Simulation summary

With r2SCAN+rVV10, we obtain for TaC (100) [Fm-3m] on an AlAs (110) [F-43m] substrate a shortest distance across of 2.22 Å and an interface dipole of -1.09 eV.
With r2SCAN+rVV10, we obtain for HfN (100) [Fm-3m] on a K₂HgO₂ (001) [I4/mmm] substrate a shortest distance across of 1.84 Å and an interface dipole of 0.422 eV.
Calculations on Au (111) [Fm-3m] on a Rb₂P₃ (111) [Fmmm] substrate with r2SCAN+rVV10 yield a shortest distance across of 2.46 Å and an interface dipole of 2.72 eV.
Calculations on Co₂MnSi (110) [Fm-3m] on an AlInN₂ (100) [Pmc2₁] [wurtzite (11-20)] substrate with r2SCAN+rVV10 yield a shortest distance across of 1.79 Å and an interface dipole of 0.955 eV.
With r2SCAN+rVV10, we obtain for RuAl (100) [Pm-3m] on a CoO (100) [Fm-3m] substrate a shortest distance across of 2.06 Å and an interface dipole of 0.643 eV.
Calculations on LaPd₃ (110) [Pm-3m] on an InGaP₂ (100) [P-4m2] [zincblende (110)] substrate with r2SCAN+rVV10 yield a shortest distance across of 2.32 Å and an interface dipole of -0.353 eV.
With r2SCAN+rVV10, we obtain for Fm-3m Ir(111) on P-3m1 La2O3(0001), fit 2 a shortest distance across of 2.10 Å and an interface dipole of 1.65 eV.
With r2SCAN+rVV10, we obtain for P4/mmm CoPt(001) on P4/nmm WO3(001) a shortest distance across of 2.03 Å and an interface dipole of -1.42 eV.
With r2SCAN+rVV10, we obtain for Rh (100) [Fm-3m] on a MgO (100) [Fm-3m] substrate a shortest distance across of 2.26 Å and an interface dipole of 1.85 eV.
Calculations on Ti₃SiC₂ (0001) [P6₃/mmc] on a SiS₂ (100) [Ibam] substrate with r2SCAN+rVV10 yield a shortest distance across of 2.32 Å and an interface dipole of 0.0605 eV.
Calculations on Rh (111) [Fm-3m] on a KLaO₂ (0001) [R-3m] substrate, coincidence cell 2 with r2SCAN+rVV10 yield a shortest distance across of 3.29 Å and an interface dipole of 3.27 eV.
Calculations on Pr (0001) [P6₃/mmc] on a SrWO₄ (101) [I4₁/a] substrate with r2SCAN+rVV10 yield a shortest distance across of 2.31 Å and an interface dipole of 1.93 eV.
With r2SCAN+rVV10, we obtain for Cmcm ZrGe2(010) on Amm2 BaTiO3(010) a shortest distance across of 1.97 Å and an interface dipole of -0.0262 eV.
Calculations on ZrN (100) [Fm-3m] on a Ca₃GeO (121) [Imma] substrate with r2SCAN+rVV10 yield a shortest distance across of 2.49 Å and an interface dipole of 0.107 eV.
Calculations on ScPt (110) [Pm-3m] on a NdGaO₃ (001) [Pnma] substrate with r2SCAN+rVV10 yield a shortest distance across of 1.99 Å and an interface dipole of -0.266 eV.
With r2SCAN+rVV10, we obtain for P6/mmm LaCu2(10-11) on Pm-3m SrTiO3(100) a shortest distance across of 2.51 Å and an interface dipole of -0.798 eV.